{"compound": "a free-standing (211) film of 5 cation layers cut from antipolar orthorhombic (Pbca) HfO2", "system": "indexed on a 10.0 × 5.2 × 5.0 Å cell, with 3 HF taken up on each face per 89 Å² cell", "method": "r2SCAN+rVV10", "remark": "not checked against measurements", "vertical distance from cation layer 1 to cation layer 2, counted from the surface and averaged over the upper and lower faces [Å]": 2.945, "vertical distance from cation layer 2 to cation layer 3, counted from the surface and averaged over the upper and lower faces [Å]": 2.936}
{"compound": "unsupported (211) nanosheet comprising 5 cationic layers of antipolar Pbca-Hf₀.₅Zr₀.₅O₂", "system": "hkl for a 10.0 × 5.2 × 5.1 Å cell, Hf/Zr planes alternating, 4 × (O → 2 F) per face per 90 Å²", "method": "r2SCAN+rVV10", "remark": "not checked against measurements", "distance between cation planes 1 and 2, counting from the side with the higher vacuum potential [Å]": 2.945, "distance between cation planes 2 and 3, counting from the side with the higher vacuum potential [Å]": 2.944, "distance between cation planes 3 and 4, counting from the side with the higher vacuum potential [Å]": 2.943, "distance between cation planes 4 and 5, counting from the side with the higher vacuum potential [Å]": 2.946}
{"compound": "freestanding rutile-type GeO₂ (P42/mnm) nanosheet with (001) faces and a thickness of 10 cation layers", "system": "2×2 slab, coverage of 4 HF per 78 Å² on each face", "method": "r2SCAN+rVV10", "remark": "not checked against measurements", "vertical distance from cation layer 1 to cation layer 2, counted from the surface and averaged over the upper and lower faces [Å]": 1.294, "vertical distance from cation layer 2 to cation layer 3, counted from the surface and averaged over the upper and lower faces [Å]": 1.510, "vertical distance from cation layer 3 to cation layer 4, counted from the surface and averaged over the upper and lower faces [Å]": 1.398, "vertical distance from cation layer 4 to cation layer 5, counted from the surface and averaged over the upper and lower faces [Å]": 1.463, "vertical distance from cation layer 5 to cation layer 6, counted from the surface and averaged over the upper and lower faces [Å]": 1.416}